Q: What does r2SCAN+rVV10//rev-vdW-DF2 give for the reaction Ni(EtCp)2* → Ni(EtCp)* + (EtCp)* on Ni/Si-terminated NiSi(010) (axes b < a < c) (remark: this method puts whole depositions too far uphill)?
A: The reaction energy E$_{rxn}$, non-interacting separate adsorbates is -2.90 eV.

Q: What does DD-PBE0 on HSE06 geometries give for Hf on Zr's site next to interstitial O in monoclinic ZrO2 (space group P21/c) (charge +1, spin 1/2, about C1 symmetry, nucleus: Zr with 8 O at 2.10 to 2.30 Å, 2.19 Å from the atom with the most spin) (remark: this charge is never the stable one; the sign means little, as η is near 1)?
A: The ⁹¹Zr quadrupole coupling constant C$_Q$ is 33.5 MHz.

Task: estimate the r2SCAN molecular dynamics result for the recoil ejection of HfCl from the surface of clean amorphous HfO$_2$ after addition of HCl at 0.8 nm⁻² (kick along the outward normal to the group HfCl as a whole, which has 5 Hf-O bonds to the surface and whose Hf lies 2.21 Å below the highest atom, 1.19 nm² cell at 0 K, one trajectory after a recoil of 25.37 eV, the departing fragment being the kicked atoms with any ligands that hung on them, less any that have broken away) (remark: may be off, as the trajectory didn't conserve energy well; a learned potential made the glass).
Answer: force opposing the fragment's departure at 11.8 fs 5.29 eV/Å, force opposing the fragment's departure at 22.3 fs 7.22 eV/Å, force opposing the fragment's departure at 34.3 fs 7.70 eV/Å, force opposing the fragment's departure at 47.8 fs 6.83 eV/Å, force opposing the fragment's departure at 62.8 fs 4.51 eV/Å and force opposing the fragment's departure at 80.8 fs 4.11 eV/Å

Q: What does r²SCAN give for N migration by the interstitial mechanism in ZrSiO4 (space group I41/amd) (path: the lowest for long-range travel, charge -3) (remark: a rival form or path lies close; not checked against measurements)?
A: The lowest principal component of the activation elastic dipole tensor, transition state minus the orientation average of the ground state (positive if the crystal expands) is -10.9 eV, the ΔP$_2$ (ΔP$_1$ ≤ ΔP$_2$ ≤ ΔP$_3$), principal values of the saddle-point elastic dipole minus the orientation-averaged ground-state dipole, positive = expansive is -8.1 eV and the highest principal value of the activation elastic dipole tensor (saddle point minus orientation-averaged ground state, positive for expansion) is 0.0 eV.

Q: What does r2SCAN+rVV10 give for the reaction Hf-O + H2S → Hf-SH + H-O of one molecule with one Hf-O bond in amorphous HfSiO4 (at one 2.02 Å bond picked as typical, with the attacked Hf bonded to 6 O, and the leaving O to 3 Hf at angles of 113° and 147° to the bond, with the molecule beside it, before it reacts) (remark: a learned potential made the glass; other bonds change too)?
A: The interatomic distance from the attacked Hf center to the leaving-group O is 2.02 Å, the interatomic distance from the attacked Hf center to the S of the reacting molecule is 4.39 Å, the distance d(S–H) between the molecule's S and the H being transferred is 1.34 Å and the O(leaving)–H(transferred) distance is 2.96 Å.

Q: What does r2SCAN ΔSCF on r2SCAN+rVV10 geometries give for an O atom (bonded to H and C; donating an H bond to O) of intact adsorbed EtCOOH on bare anatase TiO2(101) (coverage 0.86 per nm²)?
A: The O 1s core-level binding energy (CLBE, from the surface's pre-adsorption vacuum level, aligned to one measured peak) is 538.95 eV, the oxygen 1s core-electron binding energy shift (ΔCEBE) from the same level in the substrate is 3.37 eV, the O 1s initial-state shift vs. the substrate line is 1.38 eV and the final-state (screening) contribution to the O 1s binding energy shift from the substrate line is 1.99 eV.

Q: What does B3LYP-D4/C-PCM give for transition state 3 for aqueous-phase rupture of the Si–N bond by HF$_2$⁻ in a Si(NH$_2$)$_2$(OH)-NHSiH$_3$ cluster representing silicon nitride (no further explicit waters, etchant at 1 mol/L, associative path; at this point: Si-N breaks)?
A: The Si–N(leaving group) distance is 2.391 Å and the magnitude of the imaginary wavenumber is 136 cm⁻¹.

Q: What does RPBE//r2SCAN+rVV10 give for the reaction Cu(NMe3)* + NMe3(g) → Cu(NMe3)2* at a top Cu atom (originally bonded to 3 Cl) on (110) surface of CuCl (1.60 nm² cell) (remark: not checked against measurements; the whole slab distorted, so it may not be the real surface)?
A: The ΔE of ligand uptake is 0.13 eV.